## coincidence interface of Al3Sc(111) with Ta-terminated WC-type TaN(0001), coincidence-site match of 1:4 surface cells, θ = 0°, TaN strain -1.6%, -1.6%
DFT (r2SCAN) results
remark: not checked against measurements; an idealized interface
work of separation for cohesive failure in the Al3Sc, leaving its interfacial layer bonded to the other side: 2.73 J/m²